Task: estimate the r²SCAN+rVV10 shifted to the HSE06 gap result for C₁₈H₂₈F₆O₆Zn in P-1.
Answer: refractive index at 589 nm for light polarized at 38° to a 1.50, n(589 nm) at 19° from c 1.59 and refractive index for 589 nm light polarised at an angle of 47° to the b-axis 1.71

Task: estimate the r²SCAN+rVV10 shifted to the HSE06 gap result for C₁₆H₂₂N₈NiO₁₀ in P-1.
Answer: refractive index for 589 nm light polarised at an angle of 27° to the b-axis 1.50, refractive index at 589 nm for light polarized at 38° to a 1.80 and n(589 nm) at 35° from c 1.96

Task: estimate the r²SCAN+U shifted to the HSE06 gap result for Zn2Mn3O8 in P63mc.
Answer: ordinary-ray index of refraction at a wavelength of 589 nm 2.59 and index of refraction for c-polarized light (589 nm) 2.36

Task: estimate the r²SCAN+rVV10 shifted to the HSE06 gap result for C₁₂H₁₄O₄S in P2₁.
Answer: refractive index at 589 nm for light polarized at 28° to a 1.67, refractive index for 589 nm light polarised parallel to the b-axis 1.69 and n(589 nm) at 31° from c 1.83

Task: estimate the r²SCAN+rVV10 shifted to the HSE06 gap result for AuInTe₂ in P-1.
Answer: refractive index at 589 nm for light polarized at 50° to a 3.78, n(589 nm) at 30° from c 4.05 and refractive index for 589 nm light polarised at an angle of 32° to the b-axis 4.36

Task: estimate the r²SCAN+U shifted to the HSE06 gap result for NiO₃Ti in P1.
Answer: refractive index at 589 nm for light polarized at 36° to a 2.29, refractive index for 589 nm light polarised at an angle of 48° to the b-axis 2.37 and n(589 nm) at 47° from c 2.38

Q: What does r²SCAN+U shifted to the HSE06 gap give for CuF₇FeRa in C2?
A: The refractive index for 589 nm light polarised parallel to the b-axis is 1.56, the n(589 nm) at 16° from c is 1.56 and the refractive index at 589 nm for light polarized at 12° to a is 1.58.

Task: estimate the r²SCAN+rVV10 shifted to the HSE06 gap result for C₂₈H₃₄N₄O₄ in P-1.
Answer: n(589 nm) at 55° from c 1.54, refractive index for 589 nm light polarised at an angle of 31° to the b-axis 1.83 and refractive index at 589 nm for light polarized at 23° to a 2.17